[r2SCAN meta-GGA] tetragonal NbAu2Zn (P4/mmm): interband ε2 (3 eV) = 13, interband ε2 (5 eV) = 9.2
[r2SCAN meta-GGA] tetragonal titanium monosulphide (TiS) (I41md): interband ε2 (0.5 eV) = 17, interband ε2 (0.75 eV) = 34, interband ε2 (1 eV) = 44, interband ε2 (1.25 eV) = 29, interband ε2 (1.5 eV) = 22, interband ε2 (2 eV) = 16